Q: What does r²SCAN+rVV10 give for Nd2Se2S (space group Pnma)?
A: The shear modulus is 37 GPa and the Young's modulus is 94 GPa.

Q: What does r²SCAN give for the calcium gallium vanadium oxide Ca3Ga2V3O12 (space group Ia-3d, No. 230)?
A: The shear modulus is 67 GPa and the Young's modulus is 174 GPa.

Q: What does r²SCAN+rVV10 give for Cs12LiAg5BiTa5Te20Se4 (space group F222, No. 22)?
A: The shear modulus is 5 GPa and the Young's modulus is 14 GPa.

Task: estimate the r²SCAN result for Nb2AuSi2Sb2 (space group P-4m2, No. 115).
Answer: shear modulus 23 GPa and Young's modulus 65 GPa

Task: estimate the r²SCAN+U result for anatase (TiO2).
Answer: shear modulus 62 GPa and Young's modulus 170 GPa
Experimentally, TiO2 (phase not stated) has a Young's modulus of 280 GPa (typical, dense ceramic). Experimentally, TiO2 (rutile, P42/mnm) has a shear modulus of 113.6 GPa (298 K).

Q: What does r²SCAN give for the zirconium tantalum silicide Zr2TaSi2 (space group Cmmm, No. 65)?
A: The shear modulus is 112 GPa and the Young's modulus is 273 GPa.

Task: estimate the r²SCAN result for Ca4Si3B21 (space group Cmmm, No. 65).
Answer: shear modulus 79 GPa and Young's modulus 197 GPa

Q: What does r²SCAN give for La9Si6O26 (space group P3, No. 143)?
A: The shear modulus is 49 GPa and the Young's modulus is 124 GPa.

Q: What does r²SCAN give for Nb2PSe2 (space group P63/mmc, No. 194)?
A: The shear modulus is 28 GPa and the Young's modulus is 72 GPa.

Q: What does r²SCAN give for Zr3Si2As4 (space group Pmmn, No. 59)?
A: The shear modulus is 73 GPa and the Young's modulus is 184 GPa.

Q: What does r²SCAN give for Sc7O3N4 (space group R3m)?
A: The shear modulus is 107 GPa and the Young's modulus is 261 GPa.

Q: What does r²SCAN give for CaYGa4 intermetallic (space group P6/mmm, No. 191)?
A: The shear modulus is 50 GPa and the Young's modulus is 119 GPa.